Relaxed structures from a DFT study of interstitial H near the interface of HfO2 on In-terminated InAs(001)

They can include metastable forms and reference structures, such as a clean host or a free molecule. Learned potentials proposed many of the starting structures, and made any amorphous part.

A periodic cell (As80H5Hf84In96O190, charge +1), relaxed in HSE06:
455
Lattice="12.2171 12.2171 0 -12.2171 12.2171 0 -0.5656 0.4822 28.2393" pbc="T T T"
O -11.325 12.969 0.044
O 0.882 12.972 0.043
In -0.174 2.771 0.244
In -0.183 14.987 0.242
In -6.314 15.507 0.217
In 5.901 15.521 0.214
In -3.604 6.9 0.407
In -3.611 19.105 0.411
In -2.914 11.894 0.453
In 9.309 11.902 0.451
In -9.343 12.35 0.724
In 2.87 12.354 0.717
In 2.732 6.536 0.771
In 2.726 18.757 0.774
As -1.564 7.964 1.626
As -1.571 20.181 1.623
As 1.207 4.634 1.738
As -4.854 4.934 1.715
As 1.198 16.854 1.737
As -4.844 17.124 1.726
As -4.853 10.791 1.79
As 7.364 10.797 1.784
As -7.708 8.034 1.867
As 4.515 8.029 1.87
As -1.839 13.833 1.853
As 10.382 13.839 1.853
As -7.645 13.909 1.93
As 4.563 13.919 1.921
As 1.316 10.722 2.022
As 1.325 22.933 2.03
In -0.32 6.233 3.217
In 9.015 9.294 3.248
In 8.863 15.543 3.233
In -0.329 18.451 3.216
In 2.895 3.238 3.26
In -3.199 9.287 3.26
In -3.362 15.501 3.267
In 2.888 15.461 3.26
In 5.88 6.331 3.363
In -6.335 6.357 3.371
In -6.244 12.328 3.429
In 5.967 12.338 3.411
In -0.219 12.352 3.369
In 12.011 12.359 3.363
In 2.878 9.284 3.492
In 2.892 21.503 3.511
As 1.355 1.709 4.82
As -1.777 4.731 4.827
As 1.274 7.683 4.838
As 7.492 7.807 4.849
As 1.347 13.928 4.812
As 7.43 13.994 4.839
As -1.78 16.943 4.828
As 4.333 17.018 4.843
As 1.262 19.906 4.84
As 4.345 4.781 4.854
As -4.735 7.824 4.862
As -1.77 10.841 4.874
As 10.446 10.846 4.867
As 4.404 10.865 4.948
As -4.762 13.932 4.892
As -7.791 10.85 4.973
In -0.18 3.228 6.335
In -0.209 9.284 6.338
In 9.01 12.501 6.307
In -0.198 15.426 6.336
In -0.183 21.539 6.338
In 2.801 6.239 6.414
In -3.265 6.266 6.38
In 5.891 9.241 6.362
In -6.249 9.316 6.441
In -9.366 12.412 6.384
In -3.253 12.376 6.413
In 2.823 12.407 6.386
In -6.35 15.442 6.361
In 5.867 15.49 6.361
In -3.294 18.444 6.382
In 2.806 18.48 6.417
As 7.243 11.088 7.728
As -1.678 1.693 7.901
As -1.726 7.777 7.903
As 4.369 7.767 7.92
As 1.347 10.798 7.871
As -7.874 13.944 7.925
As -1.684 13.889 7.894
As 4.299 13.995 7.894
As -4.822 16.955 7.911
As 1.278 16.959 7.938
As 7.394 16.993 7.906
As -1.686 19.95 7.87
As 4.382 19.998 7.907
As 1.373 23.015 7.879
As 1.273 4.75 7.958
As -4.737 10.836 7.981
H 8.183 10.37 8.701
In -3.233 3.258 9.349
In 5.871 6.244 9.449
In 2.867 9.307 9.45
In -0.189 12.298 9.392
In -6.349 12.373 9.397
In 5.767 12.485 9.443
In -3.22 15.443 9.36
In -0.169 24.52 9.368
In 2.817 3.239 9.467
In -0.224 6.315 9.495
In -3.215 9.257 9.495
In 2.804 15.478 9.481
In -0.182 18.489 9.505
In 5.876 18.5 9.472
In 2.889 21.509 9.462
In -2.883 21.104 9.848
As -4.767 13.921 10.818
As 7.455 13.936 10.82
As -10.948 13.872 10.916
As 1.276 13.87 10.915
As -1.811 4.799 10.966
As 4.296 4.819 11.016
As -4.804 7.769 11.035
As 1.327 7.836 11.039
As -1.572 10.698 10.982
As -7.792 10.806 10.971
As 4.421 10.805 10.967
As -1.807 17.006 10.974
As 4.302 17.043 11.016
As -4.842 19.922 11.101
As 1.331 20.049 11.052
As -1.52 22.956 11.056
In 8.899 12.246 12.224
In -3.268 12.256 12.192
In -6.239 15.502 12.318
In 5.983 15.522 12.333
In -0.295 3.197 12.382
In -9.39 12.34 12.38
In 2.823 12.342 12.392
In -0.283 15.403 12.388
In -3.295 6.278 12.614
In 2.785 6.341 12.64
In -6.262 9.332 12.6
In 5.958 9.373 12.633
In -3.298 18.425 12.673
In 2.797 18.551 12.65
In -0.026 9.344 12.763
In 0.024 21.551 12.822
As -7.731 13.881 13.676
As -1.99 13.903 13.733
As 4.5 13.875 13.673
As 10.221 13.902 13.724
As -4.505 10.795 13.931
As 1.24 4.599 14.01
As 7.737 10.763 13.98
As 1.257 16.801 14.012
As 7.345 16.903 14.132
As -1.643 7.66 14.176
As -7.92 7.95 14.184
As 4.29 7.956 14.175
As 1.501 11.041 14.238
As -4.9 16.871 14.152
As -1.626 19.85 14.181
As -10.696 11.059 14.258
In 6.006 12.347 15.125
In -6.221 12.353 15.126
In -9.134 15.391 15.228
In 3.1 15.377 15.233
In -0.413 0.424 15.311
In -0.399 12.642 15.311
In -0.692 5.545 15.516
In -3.679 14.928 15.506
In 8.534 14.942 15.499
In -0.671 17.737 15.518
In -6.633 18.313 15.493
In 5.595 18.302 15.492
In -2.811 9.46 15.694
In -2.74 21.576 15.808
In -8.975 9.718 15.957
In 3.231 9.727 15.954
O -1.15 10.8 16.039
O -1.131 23.006 16.043
O -2.123 4.13 16.112
O 3.913 4.909 16.058
O -2.124 16.346 16.117
O 3.921 17.119 16.059
O -7.071 10.819 16.227
O 5.137 10.822 16.227
O -5.531 13.905 16.439
O 6.683 13.909 16.436
O -9.52 13.949 16.596
O 2.704 13.937 16.599
O -0.158 1.967 16.794
O -0.153 14.195 16.791
H -4.001 9.314 16.928
H 8.163 9.332 16.915
O -2.801 13.929 17.193
O 9.411 13.934 17.187
O 1.573 9.272 17.31
O 1.574 21.484 17.314
O 5.625 6.334 17.636
O -1.311 8.355 17.581
O 5.627 18.55 17.636
O -1.342 20.587 17.557
O -0.431 5.376 17.684
O -3.778 6.542 17.657
Hf -0.271 10.113 17.737
O -0.427 17.597 17.684
O -3.779 18.77 17.653
Hf -0.248 22.353 17.749
Hf -1.508 3.229 17.825
O -8.087 9.062 17.813
O 4.128 9.06 17.808
Hf -1.506 15.444 17.827
Hf -10.766 13.916 18.029
Hf 1.451 13.908 18.028
Hf 3.868 5.3 18.07
Hf 3.87 17.518 18.069
Hf -6.535 10.371 18.183
Hf 5.676 10.371 18.183
O -11.426 11.943 18.303
O 0.79 11.945 18.302
Hf -6.372 14.041 18.276
Hf 5.844 14.04 18.273
O -7.517 15.587 18.305
O 4.7 15.587 18.307
Hf -1.976 6.725 18.503
O -4.681 11.4 18.526
O 7.533 11.4 18.525
O -7.301 12.296 18.495
O 4.914 12.296 18.495
Hf -1.977 18.939 18.502
O 2.282 3.928 18.551
O -2.099 10.901 18.611
O 10.115 10.899 18.604
O 2.283 16.15 18.551
O 2.295 6.547 18.689
O 2.297 18.766 18.69
Hf -3.137 12.717 18.806
Hf 9.077 12.719 18.798
Hf -5.132 6.814 18.992
O -5.305 8.89 18.992
O 6.909 8.892 18.998
Hf -5.134 19.034 18.993
O -2.47 4.59 19.14
Hf 2.578 8.687 19.085
O -2.47 16.816 19.137
Hf 2.582 20.902 19.09
O 0.11 3.094 19.195
O 0.112 15.312 19.197
O -4.657 14.255 19.264
O 7.558 14.252 19.262
Hf 0.773 5.168 19.438
Hf 0.776 17.385 19.438
O -2.185 2.125 19.641
O -2.186 14.349 19.642
O 0.465 9.616 19.674
Hf -3.578 9.966 19.723
Hf 8.636 9.97 19.725
O -9.609 13.527 19.674
O 2.61 13.532 19.674
O 0.465 21.834 19.679
O -9.319 10.602 19.76
O 2.899 10.602 19.756
O -3.198 7.786 19.862
O -3.197 20.003 19.86
O 4.357 5.134 20.042
O -0.463 6.861 19.975
O 4.359 17.354 20.042
O -0.463 19.087 19.966
O -4.975 5.086 20.08
O -4.975 17.306 20.077
O -7.888 7.931 20.192
O 4.329 7.93 20.189
O -6.88 10.467 20.241
O 5.335 10.468 20.242
Hf -8.733 15.448 20.223
Hf 3.485 15.449 20.221
Hf -3.749 15.73 20.318
Hf 8.467 15.726 20.317
Hf -10.997 11.499 20.418
Hf 1.214 11.496 20.405
O -7.161 14.12 20.418
O 5.057 14.119 20.418
Hf -7.981 12.139 20.457
Hf 4.233 12.14 20.458
O -0.484 12.533 20.586
O 11.736 12.53 20.587
O -3.212 11.852 20.735
O 9.006 11.852 20.731
O 2.141 4.91 20.984
O 2.143 17.126 20.985
Hf -0.684 2.382 21.105
O 1.832 7.862 21.102
Hf -0.683 14.6 21.106
O 1.831 20.077 21.105
O -2.001 9.539 21.237
O -2 21.756 21.238
Hf -0.065 8.422 21.267
Hf -0.064 20.638 21.27
O -0.292 4.54 21.391
Hf 3.458 6.521 21.413
O -0.292 16.763 21.389
Hf 3.46 18.736 21.416
O -5.343 7.316 21.471
Hf -6.606 8.917 21.501
Hf 5.61 8.917 21.499
O -5.342 19.533 21.469
O -4.549 9.774 21.695
O 7.668 9.775 21.696
O 1.214 2.527 21.842
O -9.575 12.182 21.823
O 2.636 12.182 21.818
O 1.212 14.747 21.844
O -6.422 12.358 21.908
O 5.793 12.357 21.91
O -2.497 3.249 21.981
O -3.342 5.867 22.048
Hf -3.348 7.965 22.013
O -5.248 15.519 22.021
O -2.496 15.467 21.981
O 6.968 15.517 22.023
O -3.342 18.083 22.046
Hf -3.348 20.182 22.012
Hf -1.652 11.517 22.087
Hf 10.563 11.517 22.087
O 0.388 10.451 22.168
O 0.391 22.668 22.17
Hf -5.317 5.316 22.328
O -8.491 15.127 22.265
O 3.725 15.126 22.264
Hf -5.318 17.535 22.328
O -7.222 17.84 22.514
O 4.995 17.838 22.515
Hf -6.709 14.189 22.594
Hf 5.507 14.189 22.595
O -1.057 1.176 22.704
O -1.364 7.458 22.653
O -1.055 13.393 22.706
O -1.365 19.674 22.652
Hf -1.66 5.103 22.807
O -7.993 8.065 22.78
O 4.222 8.066 22.778
Hf -1.66 17.321 22.807
Hf 1.413 4.47 22.876
Hf 1.414 16.687 22.877
O -6.638 10.112 23.233
O 5.578 10.111 23.233
Hf -5.076 11.418 23.169
Hf 7.138 11.419 23.172
Hf -9.896 13.681 23.224
Hf 2.32 13.679 23.221
O 2.724 5.893 23.303
O 2.725 18.11 23.305
O -3.193 12.257 23.412
O 9.023 12.256 23.411
O 0.079 5.633 23.825
O 0.079 17.852 23.826
O -3.617 8.073 23.974
Hf -2.39 14.168 23.984
Hf 9.826 14.168 23.985
O -3.618 20.289 23.974
O -1.141 3.522 24.128
O -1.381 10.634 24.052
O -8.133 13.283 24.094
O -5.518 13.294 24.085
O 4.081 13.281 24.095
O 6.697 13.294 24.087
O -1.14 15.739 24.127
O -1.381 22.851 24.053
O 1.885 3.172 24.318
O -5.35 5.354 24.341
O 1.886 15.388 24.318
O -5.349 17.571 24.34
Hf 4.513 6.162 24.422
Hf 0.715 10.604 24.382
O -11.202 12.651 24.352
O 1.016 12.651 24.354
Hf 4.515 18.379 24.424
Hf 0.716 22.822 24.384
Hf -7.96 9.263 24.559
Hf 4.256 9.263 24.558
O -2.389 5.749 24.679
O 0.375 8.6 24.707
O -9.479 10.59 24.713
O 2.738 10.59 24.713
O -2.389 17.967 24.679
O 0.375 20.817 24.706
Hf -1.632 7.84 24.803
Hf -1.632 20.057 24.804
O -3.836 15.247 24.897
O 8.381 15.247 24.898
O -4.471 10.545 24.968
O 7.745 10.545 24.971
O -6.465 7.828 25.063
O 5.752 7.827 25.062
O 3.182 7.66 25.263
O 3.182 19.878 25.265
O -8.089 16.775 25.413
O 4.128 16.775 25.415
O -1.587 13.171 25.525
O 10.631 13.169 25.525
Hf -0.636 4.821 25.711
Hf -4.743 8.588 25.721
Hf 7.473 8.586 25.723
Hf -2.614 11.21 25.662
Hf 9.603 11.209 25.661
Hf -0.636 17.039 25.71
Hf -3.964 4.883 25.88
Hf -3.964 17.099 25.879
O -2.527 9.14 26.04
Hf -8.311 12.258 25.996
Hf 3.905 12.256 25.997
Hf -5.216 14.046 25.955
Hf 7 14.047 25.956
O -2.529 21.356 26.041
Hf 1.34 7.384 26.108
O -7.188 10.44 26.061
O 5.029 10.438 26.061
Hf 1.34 19.602 26.108
O 1.369 5.353 26.182
O -0.689 6.829 26.242
O 1.369 17.571 26.18
O -0.689 19.046 26.242
Hf 2.539 3.686 26.286
O 0.222 11.125 26.328
Hf -11.877 13.235 26.294
Hf 0.337 13.234 26.294
Hf 2.537 15.903 26.286
O 0.225 23.342 26.329
O -9.793 13.67 26.492
O 2.423 13.668 26.5
O 0.264 3.138 26.573
O -4.128 6.765 26.621
O 0.265 15.356 26.572
O -4.13 18.979 26.623
O -3.997 12.716 26.658
O 8.221 12.718 26.658
O -6.935 13.471 26.681
O 5.281 13.468 26.68
O -2.183 4.351 26.965
O -5.315 15.863 26.972
O 6.901 15.864 26.973
O -2.183 16.567 26.965
H 2.88 6.721 27.426
H 2.874 18.939 27.429
O -5.302 8.908 27.662
O 6.911 8.901 27.665
O -2.133 11.177 27.676
O 10.086 11.177 27.677
O 0.991 8.456 27.758
O 0.988 20.675 27.757
O -8.708 11.507 27.864
O 3.51 11.504 27.866
O -8.824 16.283 27.979
O 3.389 16.289 27.979
In -0.399 10.036 28.186
In -7.039 10.12 28.218
In 5.175 10.115 28.216
In -0.394 22.259 28.188

A periodic cell (As80H5Hf84In96O190, net moment 1 μB), relaxed in HSE06:
455
Lattice="12.2171 12.2171 0 -12.2171 12.2171 0 -0.5656 0.4822 28.2393" pbc="T T T"
O -11.322 12.971 0.044
O 0.896 12.969 0.046
In -0.171 2.771 0.246
In -6.312 15.502 0.218
In 5.905 15.512 0.226
In -0.17 14.986 0.251
In -3.606 6.893 0.41
In -3.606 19.106 0.414
In -2.912 11.897 0.455
In 9.309 11.901 0.458
In 2.872 12.344 0.737
In -9.334 12.354 0.719
In 2.727 6.543 0.775
In 2.731 18.758 0.776
As -1.567 7.963 1.626
As -1.571 20.185 1.632
As 1.209 4.634 1.741
As -4.846 4.921 1.726
As 1.205 16.855 1.74
As -4.838 17.116 1.715
As -4.851 10.794 1.791
As 7.365 10.795 1.789
As -7.701 8.032 1.868
As 4.514 8.028 1.871
As -1.836 13.834 1.854
As 10.388 13.837 1.855
As -7.641 13.91 1.934
As 4.57 13.911 1.935
As 1.316 10.713 2.034
As 1.345 22.93 2.018
In -0.321 6.233 3.219
In -0.324 18.452 3.223
In 2.897 3.238 3.268
In -3.198 9.288 3.263
In 9.012 9.293 3.272
In 12.032 12.352 3.348
In -3.356 15.507 3.273
In 2.892 15.459 3.267
In 8.866 15.523 3.258
In 5.887 6.319 3.351
In -6.33 6.351 3.374
In -6.241 12.331 3.437
In 5.977 12.331 3.43
In -0.219 12.353 3.375
In 2.887 9.282 3.509
In 2.897 21.499 3.516
As 1.358 1.709 4.818
As -1.775 4.732 4.831
As 1.272 7.683 4.841
As 7.463 7.799 4.839
As 10.471 10.866 4.848
As 1.342 13.933 4.814
As -1.784 16.955 4.834
As 4.336 17.018 4.846
As 1.264 19.909 4.842
As 4.346 4.784 4.853
As -4.733 7.825 4.863
As -1.772 10.842 4.878
As -4.761 13.939 4.895
As 7.432 13.977 4.875
As -7.79 10.853 4.975
As 4.399 10.876 4.966
In -0.175 3.229 6.337
In -0.205 9.29 6.344
In 9.031 12.494 6.341
In -0.195 15.441 6.339
In -0.217 21.513 6.349
In 2.801 6.241 6.418
In -3.266 6.265 6.385
In -6.25 9.315 6.444
In 5.873 9.255 6.386
In -9.372 12.409 6.392
In -3.252 12.383 6.417
In 2.823 12.428 6.398
In -6.342 15.459 6.37
In 5.856 15.485 6.373
In -3.271 18.493 6.391
In 2.801 18.474 6.42
H 8.703 9.67 6.801
As 7.786 10.552 7.705
As -1.665 1.712 7.914
As -1.725 7.779 7.904
As 4.352 7.766 7.929
As 1.348 10.803 7.875
As -7.871 13.948 7.921
As -1.685 13.9 7.895
As 4.337 13.961 7.91
As -4.819 16.985 7.906
As 1.286 16.954 7.948
As 7.393 16.994 7.907
As -1.69 19.96 7.925
As 4.379 19.999 7.906
As 1.355 23.016 7.873
As 1.276 4.75 7.96
As -4.736 10.839 7.982
In 5.878 12.341 9.335
In -3.237 3.26 9.361
In -0.19 12.307 9.39
In -6.349 12.379 9.399
In -3.226 15.464 9.352
In -0.182 24.514 9.386
In 2.823 3.241 9.471
In -0.225 6.312 9.496
In 5.88 6.272 9.467
In -3.215 9.259 9.496
In 2.861 9.307 9.466
In 2.825 15.459 9.469
In -0.189 18.499 9.501
In 5.872 18.5 9.47
In 2.878 21.517 9.452
In -3.134 21.386 9.604
As -4.767 13.932 10.813
As 7.445 13.913 10.785
As -10.944 13.876 10.915
As 1.28 13.874 10.914
As -1.81 4.802 10.971
As 4.299 4.825 11.015
As -4.804 7.769 11.035
As 1.32 7.832 11.046
As -1.571 10.703 10.983
As -7.796 10.808 10.966
As 4.426 10.799 10.964
As -1.803 17.008 10.971
As 4.304 17.037 11.014
As 1.336 20.047 11.045
As -1.548 22.932 11.018
As -4.816 19.961 11.07
In -3.264 12.27 12.184
In 8.942 12.277 12.186
In -6.233 15.515 12.321
In 5.996 15.507 12.308
In -0.291 3.199 12.382
In -9.392 12.343 12.38
In 2.828 12.336 12.379
In -0.284 15.409 12.385
In -3.297 6.277 12.618
In 2.787 6.34 12.64
In -6.268 9.332 12.592
In 5.937 9.333 12.607
In -3.286 18.473 12.631
In 2.799 18.555 12.643
In -0.027 9.345 12.765
In -0.005 21.553 12.779
As -7.73 13.887 13.67
As -1.986 13.906 13.735
As 4.492 13.885 13.662
As 10.228 13.91 13.734
As -4.513 10.808 13.918
As 7.704 10.806 13.921
As 1.239 4.603 14.014
As 1.246 16.818 14.013
As -4.877 16.891 14.135
As 7.339 16.9 14.127
As -1.648 7.666 14.179
As 4.289 7.946 14.188
As -7.919 7.95 14.184
As -10.704 11.045 14.241
As 1.504 11.043 14.237
As -1.639 19.878 14.183
In -6.227 12.359 15.124
In 5.988 12.36 15.124
In -9.137 15.387 15.226
In 3.089 15.385 15.223
In -0.397 0.423 15.304
In -0.396 12.64 15.308
In -0.693 5.551 15.516
In -3.68 14.94 15.499
In 8.534 14.95 15.496
In -0.686 17.76 15.518
In -6.625 18.299 15.489
In 5.597 18.303 15.491
In -2.829 9.482 15.669
In -2.826 21.695 15.669
In -8.98 9.723 15.949
In 3.23 9.724 15.95
O -1.156 10.801 16.039
O -1.152 23.016 16.035
O -2.124 4.137 16.117
O 3.916 4.901 16.061
O -2.123 16.351 16.117
O 3.921 17.118 16.06
O -7.071 10.822 16.226
O 5.141 10.823 16.225
O -5.535 13.908 16.439
O 6.68 13.91 16.438
O -9.521 13.943 16.595
O 2.702 13.945 16.595
O -0.159 1.971 16.793
O -0.156 14.191 16.794
H -3.989 9.315 16.929
H 8.229 9.312 16.927
O -2.807 13.935 17.191
O 9.406 13.94 17.189
O 1.572 9.272 17.311
O 1.574 21.489 17.309
O 5.626 6.33 17.636
O -1.303 8.351 17.593
O 5.626 18.549 17.639
O -1.302 20.568 17.591
O -0.43 5.377 17.687
O -3.778 6.541 17.661
Hf -0.275 10.11 17.734
O -0.429 17.592 17.688
O -3.777 18.759 17.659
Hf -0.273 22.326 17.732
Hf -1.507 3.229 17.823
O -8.088 9.062 17.808
O 4.127 9.062 17.808
Hf -1.506 15.446 17.825
Hf -10.769 13.908 18.027
Hf 1.452 13.91 18.026
Hf 3.869 5.3 18.068
Hf 3.87 17.516 18.068
Hf -6.537 10.371 18.18
Hf 5.678 10.371 18.18
O -11.425 11.944 18.303
O 0.793 11.946 18.304
Hf -6.372 14.04 18.274
Hf 5.844 14.039 18.274
O -7.517 15.587 18.309
O 4.701 15.586 18.311
Hf -1.975 6.725 18.506
O -4.681 11.4 18.524
O 7.535 11.4 18.52
O -7.302 12.295 18.495
O 4.914 12.295 18.496
Hf -1.975 18.941 18.505
O 2.283 3.931 18.551
O -2.098 10.902 18.611
O 10.118 10.901 18.606
O 2.284 16.147 18.552
O 2.297 6.549 18.69
O 2.297 18.764 18.689
Hf -3.138 12.719 18.801
Hf 9.078 12.719 18.796
Hf -5.133 6.814 18.993
O -5.304 8.89 18.989
O 6.913 8.891 18.986
Hf -5.132 19.031 18.99
O -2.47 4.589 19.143
Hf 2.577 8.687 19.083
O -2.469 16.807 19.143
Hf 2.578 20.903 19.081
O 0.111 3.093 19.197
O 0.112 15.31 19.198
O -4.659 14.252 19.265
O 7.558 14.25 19.265
Hf 0.773 5.167 19.436
Hf 0.774 17.383 19.438
O -2.185 14.343 19.644
O 10.032 14.341 19.642
O 0.466 9.618 19.674
Hf -3.578 9.967 19.721
Hf 8.639 9.968 19.719
O -9.607 13.53 19.672
O 2.61 13.529 19.673
O 0.465 21.833 19.673
O -9.317 10.6 19.758
O 2.901 10.6 19.76
O -3.198 7.787 19.864
O -3.199 20.004 19.863
O 4.357 5.135 20.042
O -0.463 6.859 19.98
O 4.357 17.352 20.043
O -0.463 19.076 19.979
O -4.975 5.085 20.082
O -4.974 17.304 20.081
O -7.887 7.93 20.189
O 4.33 7.931 20.19
O -6.879 10.467 20.24
O 5.339 10.467 20.241
Hf -8.734 15.448 20.221
Hf 3.484 15.448 20.223
Hf -3.749 15.727 20.318
Hf 8.468 15.725 20.317
Hf -11.002 11.495 20.401
Hf 1.216 11.498 20.401
O -7.161 14.118 20.42
O 5.056 14.117 20.422
Hf -7.983 12.138 20.456
Hf 4.235 12.138 20.458
O -0.484 12.53 20.589
O 11.734 12.53 20.588
O -3.213 11.851 20.734
O 9.006 11.851 20.729
O 2.141 4.91 20.984
O 2.142 17.126 20.986
Hf -0.684 2.382 21.105
O 1.832 7.863 21.103
Hf -0.683 14.6 21.106
O 1.832 20.079 21.102
O -2 9.539 21.238
O -2.001 21.756 21.236
Hf -0.064 8.423 21.267
Hf -0.064 20.639 21.266
O -0.292 4.539 21.392
Hf 3.458 6.521 21.412
O -0.291 16.757 21.393
Hf 3.458 18.737 21.412
O -5.342 7.316 21.471
Hf -6.607 8.916 21.498
Hf 5.61 8.917 21.501
O -5.342 19.534 21.472
O -4.549 9.774 21.695
O 7.668 9.775 21.696
O 1.214 2.527 21.841
O -9.58 12.181 21.817
O 2.638 12.182 21.818
O 1.215 14.745 21.843
O -6.423 12.356 21.908
O 5.794 12.355 21.912
O -2.497 3.249 21.982
O -3.342 5.867 22.049
Hf -3.348 7.966 22.013
O -5.25 15.518 22.024
O -2.496 15.467 21.982
O 6.967 15.516 22.025
O -3.342 18.085 22.049
Hf -3.348 20.184 22.013
Hf -1.652 11.517 22.086
Hf 10.564 11.517 22.084
O 0.388 10.451 22.169
O 0.388 22.666 22.168
Hf -5.317 5.316 22.327
O -8.493 15.127 22.264
O 3.726 15.127 22.266
Hf -5.317 17.535 22.327
O -7.222 17.84 22.513
O 4.996 17.841 22.514
Hf -6.711 14.188 22.592
Hf 5.507 14.188 22.596
O -1.055 1.176 22.706
O -1.364 7.459 22.654
O -1.054 13.393 22.706
O -1.365 19.677 22.654
Hf -1.66 5.103 22.808
O -7.995 8.066 22.778
O 4.223 8.065 22.78
Hf -1.66 17.321 22.808
Hf 1.415 4.469 22.875
Hf 1.414 16.687 22.877
O -6.638 10.111 23.233
O 5.579 10.11 23.236
Hf -5.076 11.417 23.168
Hf 7.14 11.418 23.174
Hf -9.898 13.677 23.219
Hf 2.32 13.678 23.222
O 2.724 5.893 23.302
O 2.724 18.11 23.303
O -3.192 12.258 23.412
O 9.023 12.258 23.408
O 0.08 5.632 23.825
O 0.08 17.851 23.826
O -3.617 8.072 23.975
Hf -2.388 14.167 23.987
Hf 9.826 14.166 23.985
O -3.617 20.291 23.976
O -1.142 3.522 24.128
O -1.381 10.633 24.053
O -8.135 13.28 24.09
O -5.519 13.292 24.083
O 4.082 13.28 24.094
O 6.698 13.292 24.088
O -1.14 15.739 24.129
O -1.382 22.851 24.053
O 1.885 3.169 24.316
O -5.349 5.352 24.341
O 1.884 15.388 24.318
O -5.351 17.572 24.34
Hf 4.515 6.162 24.421
Hf 0.715 10.604 24.382
O -11.202 12.649 24.353
O 1.015 12.649 24.354
Hf 4.513 18.379 24.422
Hf 0.713 22.82 24.382
Hf -7.96 9.262 24.558
Hf 4.257 9.262 24.561
O -2.389 5.75 24.679
O 0.375 8.599 24.708
O -9.48 10.588 24.712
O 2.738 10.588 24.713
O -2.389 17.967 24.679
O 0.375 20.816 24.708
Hf -1.633 7.84 24.804
Hf -1.632 20.057 24.804
O -3.836 15.247 24.894
O 8.381 15.246 24.898
O -4.47 10.545 24.968
O 7.748 10.545 24.973
O -6.465 7.826 25.061
O 5.753 7.827 25.064
O 3.182 7.659 25.264
O 3.182 19.877 25.264
O -8.091 16.775 25.41
O 4.127 16.773 25.41
O -1.584 13.169 25.527
O 10.631 13.169 25.526
Hf -0.637 4.82 25.711
Hf -4.744 8.587 25.723
Hf 7.474 8.586 25.727
Hf -2.614 11.21 25.663
Hf 9.605 11.209 25.667
Hf -0.637 17.037 25.712
Hf -3.964 4.882 25.881
Hf -3.964 17.098 25.88
O -2.528 9.139 26.041
Hf -8.309 12.254 25.993
Hf 3.904 12.256 25.999
Hf -5.214 14.045 25.952
Hf 7.002 14.046 25.958
O -2.527 21.356 26.043
Hf 1.34 7.383 26.11
O -7.185 10.437 26.058
O 5.027 10.436 26.065
Hf 1.34 19.6 26.11
O 1.369 5.352 26.181
O -0.688 6.828 26.242
O 1.369 17.569 26.182
O -0.689 19.045 26.243
Hf 2.538 3.684 26.284
O 0.224 11.124 26.33
Hf -11.877 13.232 26.296
Hf 0.342 13.232 26.297
Hf 2.54 15.901 26.286
O 0.219 23.34 26.328
O -9.792 13.667 26.492
O 2.424 13.671 26.489
O 0.264 3.137 26.571
O -4.13 6.763 26.622
O 0.263 15.354 26.575
O -4.128 18.979 26.623
O -3.996 12.716 26.657
O 8.223 12.717 26.661
O -6.935 13.47 26.676
O 5.283 13.466 26.681
O -2.184 4.352 26.963
O -5.315 15.86 26.967
O 6.902 15.862 26.974
O -2.185 16.568 26.963
H 2.873 6.72 27.43
H 2.875 18.938 27.429
O -5.302 8.904 27.663
O 6.913 8.901 27.667
O -2.131 11.178 27.677
O 10.087 11.178 27.681
O 0.989 8.457 27.757
O 0.99 20.672 27.758
O -8.701 11.506 27.861
O 3.507 11.506 27.867
O -8.821 16.276 27.974
O 3.397 16.283 27.976
In -0.399 10.038 28.192
In -7.037 10.118 28.22
In 5.175 10.115 28.223
In -0.398 22.253 28.195
